DFT results

Crystal	Symmetry	Case	Functional	Remark	Result
ZrPtO4	I41md	-	MACE-MPA-0 (machine-learned potential)	-	volume 12 Å³ per atom
monoclinic Cs₂MgSiTeSe₃	Cm	-	LDA	doubtful: it includes the strain energy of another functional's geometry	formation energy -1.0 eV per atom
rhombohedral ordered AlP₀.₅As₀.₅	R3m	-	GFN1-xTB (tight binding)	-	shear modulus (Hill average) 33.52 GPa; Young's modulus (Hill average) 86.51 GPa; elastic constant C11 122.0 GPa; elastic constant C12 47.38 GPa; elastic constant C13 38.23 GPa; elastic constant C33 127.6 GPa
Na4HgP2	R-3m	-	GW (G0W0 from PBE)	-	calculated smallest direct gap 2.052 eV
orthorhombic GaY₃O₆	Cmc2₁	-	LDA	-	mean electron effective mass 0.46 electron masses
Rb2Au2SeS5	C2	-	PBEsol	-	mean electron effective mass 0.53 electron masses
cubic La₃Te₄	I-43d	+2% uniaxial deformation along [110], cell otherwise fixed	MACE-MPA-0 (machine-learned potential)	-	energy relative to the unstrained cell 2.614 meV/atom; uniaxial stress, positive in tension 1.213 GPa
BaPtTeS6	P-31c	-	r2SCAN	-	calculated band gap 0.9 eV
tetragonal AlPtRuTi	I-4m2	-	HSE06	-	density of states within about 0.2 eV of the Fermi level 0.200 states/eV per atom; mean Fermi velocity 8.207 10⁵ m/s
tetragonal Al₄Hf₂Y	I4/mmm	(001) in-plane biaxial strain of +1.6%	BEEF-vdW	doubtful: the average over energy may be far from the value at the Fermi level itself, and can even change the other way	density of states within about 0.2 eV of the Fermi level 0.826 states/eV per atom
orthorhombic NpLi₃S₄	Fmmm	-	mTASK	-	net magnetic moment 0.2 μB per atom
orthorhombic ordered Cs₀.₅Na₀.₅BiTi₂O₆	Amm2	-	PBEsol	-	calculated smallest direct gap 2.435 eV
monoclinic Cu₇Pd₃	C2/m	under uniaxial strain of +1.2% in the [001] direction	LDA	-	density of states within about 0.2 eV of the Fermi level 0.318 states/eV per atom
tetragonal Hg₃PbTe₄	I-42m	-	SevenNet-0 (machine-learned potential)	-	lowest optical phonon at the zone centre (negative if imaginary) 13.03 cm⁻¹
monoclinic Co₂Fe₃Mn₂	Cm	-	HLE17	-	calculated band gap 0.0 eV
rutile VO2	P42/mnm	+1.5% uniaxial strain along [110]	r2SCAN	-	mean transverse strain -0.206 %
monoclinic Ag₂CuN	C2/m	-	HSE06	-	density of states within about 0.2 eV of the Fermi level 0.111 states/eV per atom
CrRuIrGa	R3m	+2% uniaxial strain along [1-100], other dimensions held	r2SCAN	-	calculated band gap 0.0 eV
cubic TlInH₆	Fm-3m	-	HSE06	-	density of states within about 0.2 eV of the Fermi level 0.115 states/eV per atom
hexagonal NaCs₂P	P6₃/mmc	-	BLYP+D3(BJ)	-	shear modulus (Hill average) 8.74 GPa; Young's modulus (Hill average) 22.08 GPa; elastic constant C11 31.04 GPa; elastic constant C12 11.63 GPa; elastic constant C13 12.17 GPa
orthorhombic Ga₃P₂As	Immm	using the In₃P₂As cell parameters	r2SCAN	-	density of states within about 0.2 eV of the Fermi level 0.617 states/eV per atom
CoFeBi2O8	Cmmm	-	r2SCAN	-	lattice constant a 6.515 Å; lattice constant b 6.532 Å; lattice constant c 6.569 Å; density 7.851 g/cm³; mean distance to the nearest neighbour 1.928 Å; shortest distance from Bi to its first shell of neighbours 2.114 Å
monoclinic Zr₆CN₅	C2/m	under uniaxial strain of -1% in the [010] direction	r2SCAN	-	volume 12 Å³ per atom
tetragonal Ca₂SrBaSb₂O	I4mm	-	SCAN	doubtful: it includes the strain energy of another functional's geometry	formation energy -1.8 eV per atom
triclinic C₁₀H₁₀Au₂Cl₂N₂Se₂	P-1	-	SCAN+rVV10	doubtful: it includes the strain energy of another functional's geometry	formation energy 0.0 eV per atom
orthorhombic BiSnIn	Pnma	(010) in-plane biaxial strain of +0.5%	MACE-MPA-0 (machine-learned potential)	-	energy relative to the unstrained cell 0.261 meV/atom; mean in-plane stress, positive in tension 0.280 GPa
trigonal ordered TaSnS₃.₅Se₀.₅	P3m1	-	optB86b-vdW	doubtful: it includes the strain energy of another functional's geometry	formation energy -0.8 eV per atom
orthorhombic ZnSiN₂	-	-	mBJ	-	mean electron effective mass 0.37 electron masses
CF₄ phase II	-	at 2 GPa	LDA	-	calculated band gap 9.9 eV
tetragonal NiRb₃O₂	P4₂/mnm	under uniaxial strain of +1.5% in the [110] direction	r2SCAN	-	calculated band gap 0.0 eV
trigonal Al₄In₂As₅P	P3m1	-	r2SCAN	-	calculated band gap 1.3 eV
HfTaNbWC4	Cm	-1.5% uniaxial strain along [001]	r2SCAN	-	longest distance from Ta to its first shell of neighbours 2.243 Å; mean transverse strain 0.360 %